Simulation summary

Crystal, Space group, Theory, Result
Al3CoRh4, "P3m1, #156", PET-OMat-S (machine-learned potential), C44 74.70 GPa
Cd3Zn3S5Te, P3m1, PET-OMAD-S (machine-learned potential), C44 14.54 GPa; Hill-averaged Poisson ratio 0.357; longitudinal sound velocity vl (polycrystalline) 4.227 km/s; transverse acoustic velocity vT in polycrystalline form 1.995 km/s; Debye temperature (elastic) 233.9 K
PbHfSi2O8, "I-4m2, #119", MACE-MPA-0 (machine-learned potential), C44 71.33 GPa
Nb2ZrHf3N6, "P3m1, #156", PET-OMat-S (machine-learned potential), C44 171.4 GPa; Hill-averaged Poisson ratio 0.288; longitudinal sound velocity vl (polycrystalline) 6.247 km/s; transverse acoustic velocity vT in polycrystalline form 3.407 km/s; Debye temperature (elastic) 500.6 K